Calculated properties

* Ge dangling bond (backed by two Si and one Ge) with added OH near the interface of SiO2 on relaxed Si0.5Ge0.5(001), distance from interface 1 into the Si0.5Ge0.5: 0.9 Å: DFT (r2SCAN) (remark: one site in one model; one charge is only metastable; a lower structure may be missing; the passivant also bonds to other atoms; a lower electronic state wasn't relaxed; its rebonding leaves an atom further out short of a bond; the same calculation in HSE06 missed its lab check) +2/+1 CTL relative to the Si0.5Ge0.5 VBM -0.27 eV, +2/0 CTL relative to the Si0.5Ge0.5 VBM -0.48 eV